{"compound": "AgLaCs₂I₆", "space_group": "P3̄m1", "system": "(101̄0) slab, thickness t = 21.7 Å", "method": "HSE06", "ionization energy [eV]": 5.74}
{"compound": "SnAuYCa", "space_group": "F4̄3m", "system": "(110) slab, thickness t = 5.2 Å", "method": "r2SCAN", "ionization energy [eV]": 3.49}
{"compound": "rock-salt PbTe", "system": "(110) slab, thickness t = 11.4 Å", "method": "r²SCAN+rVV10", "ionization energy [eV]": 4.72, "lab value": "PbTe (Fm-3m): ionisation energy 4.9 eV (photoemission threshold)"}
{"compound": "C₃NH₅Br", "system": "isolated sheet", "method": "PBEsol", "ionization energy [eV]": 6.79}
{"compound": "Pb₂KC₂O₆F", "space_group": "P6₃/mmc", "system": "isolated sheet, 1 monolayer", "method": "TASK", "ionization energy [eV]": 5.23}
{"compound": "ZnSnS₂", "space_group": "Cm", "system": "isolated sheet, N = 3 layers", "method": "MS-PBEl", "remark": "doubtful", "ionization energy [eV]": 5.85}
{"compound": "Al₂In₃N₂P₃", "space_group": "R3m", "system": "(112̄0) slab, thickness t = 3.8 Å", "method": "r2SCAN", "ionization energy [eV]": 5.77}
{"compound": "NaBC", "space_group": "P6₃/mmc", "system": "(112̄0) slab, thickness t = 4.2 Å", "method": "LDA", "ionization energy [eV]": 3.49}
{"compound": "SnCaBa", "system": "slab cut parallel to the (001) plane, about 10 Å thick, with strontium in place of the outermost barium", "method": "rVV10", "ionization energy [eV]": 2.93}
{"compound": "CdCl₂", "space_group": "R3̄m", "system": "isolated sheet, 1 monolayer", "method": "HSE06@PBE", "ionization energy [eV]": 8.92}
{"compound": "Hg₂Cd₂MgS₅", "space_group": "Imm2", "system": "(100) slab, thickness t = 6.2 Å", "method": "HSEsol", "ionization energy [eV]": 6.08}
{"compound": "CdPb₂S₃", "space_group": "Cmcm", "system": "(001) slab, thickness t = 8.7 Å", "method": "HSE06", "ionization energy [eV]": 4.96}
{"compound": "BaCaZnAs2", "space_group": "Cmc21", "system": "(110) surface, 12.5 Å film", "method": "r2SCAN", "ionization energy [eV]": 2.94}
{"compound": "AlOCl", "system": "neutral Cl vacancy in a sheet, 24-atom cell", "method": "r2SCAN", "remark": "doubtful", "ionization energy [eV]": 6.04}
{"compound": "VCrCsCl₆", "space_group": "P312", "system": "(112̄0) slab, thickness t = 12.4 Å", "method": "BEEF-vdW", "ionization energy [eV]": 5.33}
{"compound": "Li4BaBi2", "space_group": "R-3m", "system": "(10-10) surface, 5.6 Å film", "method": "HSE06", "remark": "doubtful: the cells may differ in a second way, such as a distortion that only some of them made, so their differences needn't come from the stated change", "ionization energy [eV]": 3.30}
{"compound": "CaO", "space_group": "P6₃/mmc", "system": "(0001) slab, thickness t = 9.5 Å", "method": "r2SCAN", "ionization energy [eV]": 4.60}
{"compound": "NiAgO₂", "system": "slab cut parallel to the (100) plane, film thickness ~10 Å, plane indexed on the ordered lattice, S replacing the outermost O atoms", "method": "HSE06", "remark": "doubtful", "ionization energy [eV]": 5.69}
{"compound": "Ag2AlBO4", "space_group": "I-4", "system": "(100) surface, 7.2 Å film", "method": "HSE12s", "ionization energy [eV]": 6.41}
{"compound": "CuI", "space_group": "P3̄m1", "system": "isolated sheet, N = 2 layers", "method": "HSE06+D3", "ionization energy [eV]": 5.63, "lab value": "CuI (F-43m): ionisation energy 6 eV (photoemission threshold)"}
{"compound": "B2 CsH", "system": "(110) slab, thickness t = 15.8 Å", "method": "r²SCAN+D3(BJ)", "ionization energy [eV]": 3.03}
{"compound": "CuLaO₃", "space_group": "Ama2", "system": "(010) slab, thickness t = 12.7 Å", "method": "HSE06", "ionization energy [eV]": 5.66}
{"compound": "CsAlCl4", "space_group": "Pnma", "system": "(100) surface, 5.8 Å film", "method": "r2SCAN", "ionization energy [eV]": 7.82}
{"compound": "Te₂Se", "space_group": "P6₃mc", "system": "isolated sheet, N = 2 layers", "method": "r²SCAN+D3(BJ)", "remark": "doubtful", "ionization energy [eV]": 5.85}
{"compound": "In2GaAs3", "space_group": "C2221", "system": "(110) surface, 17.0 Å film", "method": "r2SCAN", "ionization energy [eV]": 4.89}
{"compound": "GaO", "space_group": "Immm", "system": "(010) slab, thickness t = 4.0 Å", "method": "HSE06", "ionization energy [eV]": 6.17}
{"compound": "BaCs₂I₄", "space_group": "C2/m", "system": "(010) slab, thickness t = 7.6 Å", "method": "r2SCAN", "ionization energy [eV]": 5.46}
{"compound": "LuCa₂SbO₆", "space_group": "R3̄", "system": "(112̄0) slab, thickness t = 11.4 Å", "method": "HSE06", "ionization energy [eV]": 6.65}
{"compound": "Al₅P₂AsSb₂", "space_group": "Imm2", "system": "(100) slab, thickness t = 4.1 Å", "method": "PBEsol+D3", "ionization energy [eV]": 5.47}
{"compound": "GeO₂", "space_group": "Cc", "system": "(010) slab, thickness t = 13.4 Å", "method": "HSE06", "remark": "doubtful: the cells may differ in a second way, such as a distortion that only some of them made, so their differences needn't come from the stated change", "ionization energy [eV]": 8.64}
{"compound": "InSb₃STe₅", "space_group": "Cm", "system": "isolated sheet, N = 3 layers", "method": "rVV10", "remark": "doubtful", "ionization energy [eV]": 5.25}
{"compound": "LiRbCl₂", "space_group": "P4/nmm", "system": "(100) slab, thickness t = 4.7 Å", "method": "r2SCAN", "ionization energy [eV]": 6.88}